DFT results

NbMnCo2Sb2 [I-42d]
functional: the study of a magnetic slab (r²SCAN)
rise of the most magnetic element's moment at the face: -0.04 μB

monoclinic Nb2Sc2N5H [C2, no. 5]
functional: r2SCAN meta-GGA
shear modulus: 144 GPa
Young's modulus: 351 GPa